Computed values

r2SCAN on r2SCAN+rVV10 geometries gives the reaction Si-O + HBr → Si-Br + H-O of one molecule with one Si-O bond in amorphous SiO2 (at one 1.62 Å bond picked as typical, with the attacked Si bonded to 4 O, and the leaving O to 2 Si at an angle of 128° to the bond) (remark: the same calculation in r2SCAN+rVV10 missed its lab check on reaction energies; a learned potential made the glass) a reaction energy ΔE referenced to the isolated molecule and the bare glass, negative if favorable of 1.56 eV.
RPBE at r2SCAN's lattice predicts that interstitial C in 4H-SiC (P63mc) (4H polytype, charge -1, Cs symmetry, local vibrational mode: the 2nd highest of 4) has a harmonic wavenumber of 1025 cm⁻¹.
DD-PBE0 on r2SCAN geometries gives an interstitial metal atom, La, in organosilicate low-k dielectric (SiCOH) with [CH3]/[Si] = 2/3 (total charge +2, EF halfway between the band edges, sample mean over cells with the metal at each cell's lowest-energy site) (remark: not checked against measurements; the glass is a bond-switching model) an insertion energy relative to an isolated La atom of -4.34 eV.
B2GP-PLYP-D3(BJ)//ωB97X-D3(BJ) gives the gas-phase ion-pair formation e⁻ + SnCl2(NMe3) → SnCl(NMe3)⁺ + Cl⁻ + e⁻ (remark: not checked against measurements) a thermodynamic energy threshold E_thr at 0 K of 6.49 eV.
transition-state theory on rev-vdW-DF2//r2SCAN+rVV10 gives the reaction H* + H* → H2(g) (recombinative desorption) at the two atoms of one dimer (Si-H and Si-H) on otherwise clean Si(001)-2×1 under −1.5% in-plane strain (2.29 nm² simulation cell) (remark: r2SCAN+rVV10 missed its lab check on barriers) a log k (base 10, s⁻¹), 400 °C of -3.3, a log k (base 10, s⁻¹), 600 °C of 0.6, a log k (base 10, s⁻¹), 800 °C of 3.0 and a log k (base 10, s⁻¹), 1000 °C of 4.7.
RPBE//r2SCAN+rVV10 predicts that Hf(NO3)4 adsorbed on bare Cu(111) (0.88 nm² cell) (remark: not checked against measurements; the adsorbed molecule has a nearly broken bond) has a molecular adsorption energy, E(surface + molecule) − E(surface) − E(molecule) of 1.42 eV.
DFT (r2SCAN) predicts that the asymmetric Σ3 [1-10] tilt boundary with (11-1) and (-1-15) boundary planes in IrAl with the CsCl structure has a largest interstitial void radius, measured to the nearest nucleus of 2.14 angstrom.
r2SCAN on HSE06 geometries gives a substitutional Mn impurity at the In site (Mn_In) in bixbyite In2O3 (charge 0, spin 2, on the In site with 6 O at a mean 2.19 Å, about C2 symmetry, nucleus: In with 6 O at 2.10 to 2.23 Å, 3.87 Å from the atom with the most spin, mean of 2 alike) (remark: the isotropic part lacks core polarization) a ¹¹⁵In isotropic hyperfine constant of 9.28 MHz and a b(¹¹⁵In) (A∥ = a + 2b) of 0.41 MHz.